## GeH3F2NOS in P-1, at 0.5 GPa
rev-vdW-DF2 results
remark: doubtful
effective mass of electrons: 0.92 m_0

## rhombohedral Cd2Pb3S3Te2 in R3m
DFT (PBEsol) results
calculated direct gap E_g,dir: 0.774 eV

## tetragonal AuY4Zn in P4/mmm
DFT (PBEsol) results
C33: 73.07 GPa
C44: 35.63 GPa
Hill-averaged Poisson ratio: 0.292
polycrystalline P-wave velocity: 3.689 km/s
transverse sound velocity v_t of the polycrystalline aggregate: 1.999 km/s
θ_D^el: 225.9 K

## Hf2TaGe6 in C222
hybrid DFT (HSE06) results
ΔE_f: -0.41 eV atom⁻¹

## vacancy-ordered double perovskite Rb2SeBr6 in Fm-3m, +2.4% uniaxial strain along [111], other dimensions held
DFT (r2SCAN) results
remark: doubtful
effective mass of electrons: 0.41 m_0

## triclinic C20H10N2 in P-1, under 3 GPa pressure
r2SCAN+D4 results
effective mass of electrons: 2.09 m_0

## In4Sn4SbAs3 in P-43m
DFT (r2SCAN) results
ΔE_f: 0.23 eV atom⁻¹

## monoclinic CLiNO in Pm
hybrid DFT (HSE06) results
calculated bandgap: 5.35 eV

## cubic MgSe in I-43m
DFT (r2SCAN) results
optical absorption threshold at 10 per micron: 4.567 eV
reflectance at 589 nm: 11.22 %
refractive index n (λ = 589 nm): 2.008
extinction coefficient k at 589 nm: 0.000
refractive index n (λ = 193 nm): 2.383
extinction coefficient k at 193 nm: 1.285
lab value: MgSe (phase not stated): refractive index 2.42 (at 589 nm)

## orthorhombic FePt4Rh in Amm2
mBEEF results
calculated bandgap: 0.00 eV

## Cr3Mo5 in Im-3m
SevenNet-l3i5 (machine-learned potential) results
cell volume per atom: 14.3 Å³/atom

## trigonal CaO3Zn2 in P3m1, under 6 GPa pressure
GW (G₀W₀@PBE) results
calculated bandgap: 2.45 eV

## trigonal Mg5STe5Zn in P3m1
DFT (PBEsol) results
m_h* (harmonic average over directions): 0.452 m_0
isotropic shear modulus μ (Hill approximation): 13.14 GPa
aggregate Young's modulus Y (VRH): 35.52 GPa
C11: 58.47 GPa
C12: 31.81 GPa

## tetragonal CoLaSn6 in P4/mmm
hybrid DFT (HSE06) results
electronic DOS in a window of about ±0.2 eV centered on the Fermi energy: 0.555 states/eV per atom

## PbGe3O8 in Immm
hybrid DFT (HSE06) results
calculated direct gap E_g,dir: 2.292 eV

## tetragonal MgPdPt4Sb in P4/mmm
MACE-MPA-0 (machine-learned potential) results
isotropic shear modulus μ (Hill approximation): 57.06 GPa
aggregate Young's modulus Y (VRH): 152.9 GPa
C11: 212.1 GPa
C12: 136.0 GPa
C13: 131.5 GPa
C33: 207.3 GPa